Simulation summary

## Mg2CdZnSe4 (I-42m), Li atom occupying a Mg lattice site (Li_Mg)
r²SCAN+rVV10 with HSE06 band edges results
remark: further charges may be stable
emission width at 300 K (electron capture at charge 0): 0.40 eV